DFT results

The Mn_Mo-O_i pair in Mo [Im$\bar{3}$m, cubic] (108-site supercell, 1.88 Å apart, sharing no host neighbours, O beside 5 Mo) was studied in r2SCAN meta-GGA, where its shortest O-Mo interatomic distance equals 1.97 Å.